Computed values

Measurements on GaInO3 (β-Ga2O3 type, C2/m) find a band gap of 3.3 eV (approximate).
Q: What does HSE06@PBE give for rhombohedral GaInO3 [R32, #155]?
A: The calculated widest gap near the Fermi level is 2.960 eV and the calculated gap between filled and empty levels is 2.960 eV.

Task: estimate the GGA-PBEsol result for anti-CdI2-type dititanium oxide (11-20) (slab thickness = 5.9 Å).
Answer: mean distance to the nearest neighbour 2.000 Å, distance between the film's outermost nuclei 4.257 Å and shortest distance between two atoms 1.953 Å

Q: What does HSE06 give for a neutral missing arsenic atom (v_As) in rhombohedral Al4AsPSb2 [R3m, #160] (32-atom supercell) (remark: doubtful)?
A: The net spin moment of the cell is 0.497 μB and the largest spin moment on one atom is 0.047 μB.

Task: estimate the r²SCAN result for trigonal Ge3Sn (10-10) [P-3m1, #164] (H-terminated 14.4 Å slab) (remark: doubtful: it includes the strain energy of another functional's geometry).
Answer: surface energy relative to the bulk and H2 molecules 0.304 J/m²